DFT results

Y6WO12 in R-3 by phonons at Γ and the response to a field (r2SCAN) => ε_static as supplied to AMSET 22.5, ħω_po 69 meV
beta-NaFeO2-type magnesium tin nitride by phonons at Γ and the response to a field (r2SCAN) => ε_static as supplied to AMSET 9.6, ħω_po 81 meV
AcAs in Fm-3m, temperature: 300, bands: hse06, carriers: holes, doping: 19 by phonons at Γ and the response to a field (r2SCAN) => ε_static as supplied to AMSET 39.4, ħω_po 22 meV
wurtz-stannite Ag2CdGeS4, temperature: 600, bands: hse06, carriers: electrons, doping: 19 by phonons at Γ and the response to a field (r2SCAN) => ε_static as supplied to AMSET 9.2, ħω_po 28 meV
In2Te2S in R3m, temperature: 600, bands: hse06, carriers: holes, doping: 19 by phonons at Γ and the response to a field (r2SCAN+rVV10) => ε_static as supplied to AMSET 15.1, ħω_po 23 meV
AgInTeSe in I212121 by phonons at Γ and the response to a field (r2SCAN+rVV10) => ε_static as supplied to AMSET 11.9, ħω_po 21 meV
Li2SiSe3 in Cc by phonons at Γ and the response to a field (r2SCAN+rVV10) => ε_static as supplied to AMSET 7.1, ħω_po 47 meV
CuCdAlS3 in Cm by phonons at Γ and the response to a field (r2SCAN) => ε_static as supplied to AMSET 8.9, ħω_po 36 meV
BeZnSi2P4 in I-4, temperature: 600, bands: hse06, carriers: holes, doping: 19 by phonons at Γ and the response to a field (r2SCAN) => ε_static as supplied to AMSET 10.6, ħω_po 58 meV
In4S3 in Pnnm, temperature: 300, bands: hse06, carriers: holes, doping: 19 by phonons at Γ and the response to a field (r2SCAN+rVV10) => ε_static as supplied to AMSET 24.9, ħω_po 20 meV
TiNb3O6 in R-3 by phonons at Γ and the response to a field (r2SCAN) => ε_static as supplied to AMSET 22.3, ħω_po 60 meV
Ag2MgSnS4 in P-42m by phonons at Γ and the response to a field (r2SCAN) => ε_static as supplied to AMSET 8.5, ħω_po 35 meV
Sn2P2Se6 in P21/c, temperature: 600, bands: hse06, carriers: electrons, doping: 19 by phonons at Γ and the response to a field (r2SCAN+rVV10) => ε_static as supplied to AMSET 41.3, ħω_po 14 meV
Cs2SiSe3 in C2/m by phonons at Γ and the response to a field (r2SCAN+rVV10) => ε_static as supplied to AMSET 7.0, ħω_po 13 meV
YBi3Te6 in R3m by phonons at Γ and the response to a field (r2SCAN+rVV10) => ε_static as supplied to AMSET 49.5, ħω_po 15 meV
Ag2CdSiTe4 in I-42m, temperature: 300, bands: hse06, carriers: holes, doping: 19 by phonons at Γ and the response to a field (r2SCAN+rVV10) => ε_static as supplied to AMSET 11.7, ħω_po 18 meV
CdAlSbS in R3m by phonons at Γ and the response to a field (r2SCAN+rVV10) => ε_static as supplied to AMSET 10.6, ħω_po 30 meV
SnW2O8 in P2/c by phonons at Γ and the response to a field (r2SCAN) => ε_static as supplied to AMSET 13.1, ħω_po 61 meV
GeSi2S6 in C2/c by phonons at Γ and the response to a field (r2SCAN+rVV10) => ε_static as supplied to AMSET 8.1, ħω_po 40 meV
CIPS (CuInP2S6) in Cc by phonons at Γ and the response to a field (r2SCAN+rVV10) => ε_static as supplied to AMSET 9.8, ħω_po 21 meV
MoTeS in P-3m1 by phonons at Γ and the response to a field (r2SCAN+rVV10) => ε_static as supplied to AMSET 15.1, ħω_po 25 meV
K3AsSe3 in P213 by phonons at Γ and the response to a field (r2SCAN+rVV10) => ε_static as supplied to AMSET 7.7, ħω_po 16 meV
AgHgTeCl in Pbam by phonons at Γ and the response to a field (r2SCAN+rVV10) => ε_static as supplied to AMSET 14.6, ħω_po 13 meV
CaPb2O3 in Pnma by phonons at Γ and the response to a field (r2SCAN) => ε_static as supplied to AMSET 13.0, ħω_po 45 meV